At the BEEF-vdW level, B3KS5 in P1 (+2.4% strain along the [010] axis, no transverse cell relaxation) shows an E_strained − E_unstrained of 4.658 meV atom⁻¹ and a longitudinal stress in uniaxial tension (+) or compression (−) of 2.917 GPa. According to PET-OMat-S (machine-learned potential), Ti6PdPt in Pm-3 (+2.25% biaxial strain in the (110) plane, other dimensions held) has an E_strained − E_unstrained of 15.12 meV atom⁻¹ and a direction-averaged in-plane stress σ_ip (positive for tension) of 6.399 GPa. At the BKS (force field) level, coesite (SiO2) in C2/c (+1.2% biaxial strain in the (100) plane) shows an E_strained − E_unstrained of 2.316 meV atom⁻¹ and a direction-averaged in-plane stress σ_ip (positive for tension) of 2.647 GPa. At the MS2 level, anti-ReO3 tricopper nitride (+2.4% equibiaxial strain in (110)) shows an E_strained − E_unstrained of 7.653 meV atom⁻¹ and a direction-averaged in-plane stress σ_ip (positive for tension) of 3.728 GPa. According to r²SCAN+rVV10, orthorhombic indium orthovanadate (+2.25% shear deformation between [010] and [001]) has an E_strained − E_unstrained of 1.036 meV atom⁻¹ and a shear stress of 1.105 GPa. At the PET-MAD-S 1.6 (machine-learned potential) level, In4AsPBi2 in I-4 (+0.75% biaxial strain in the (001) plane) shows an E_strained − E_unstrained of 0.675 meV atom⁻¹ and a direction-averaged in-plane stress σ_ip (positive for tension) of 0.446 GPa. According to optB88-vdW, thortveitite-type scandium digermanate in C2/m (+3% equibiaxial strain in (100)) has an E_strained − E_unstrained of 13.14 meV atom⁻¹ and a direction-averaged in-plane stress σ_ip (positive for tension) of 5.374 GPa. According to HSE03, ordered Ga0.5Al1.5PBi in R3m (-0.75% equibiaxial strain in (0001)) has an E_strained − E_unstrained of 1.217 meV atom⁻¹ and a direction-averaged in-plane stress σ_ip (positive for tension) of -0.975 GPa. According to DFT (LDA), ordered Mg0.2Cd0.8Te in R3m (+2.25% strain along the [1-100] axis, no transverse cell relaxation) has an E_strained − E_unstrained of 3.549 meV atom⁻¹ and a longitudinal stress in uniaxial tension (+) or compression (−) of 1.455 GPa. According to PET-MAD-S 1.6 (machine-learned potential), titanium(III) nitride (-2% equibiaxial strain in (111)) has an E_strained − E_unstrained of 10.76 meV atom⁻¹ and a direction-averaged in-plane stress σ_ip (positive for tension) of -9.250 GPa. At the DFT-PBEsol level, HgTl2PbCl4 (mercury thallium lead chloride) in C2/m (-3% equibiaxial strain in (100)) shows an E_strained − E_unstrained of 4.486 meV atom⁻¹ and a direction-averaged in-plane stress σ_ip (positive for tension) of -0.817 GPa. According to SevenNet-l3i5 (machine-learned potential), CaMnSi2O6 in R-3 (-1% uniaxial strain along [11-20]) has an E_strained − E_unstrained of 0.443 meV atom⁻¹ and a longitudinal stress in uniaxial tension (+) or compression (−) of -1.065 GPa.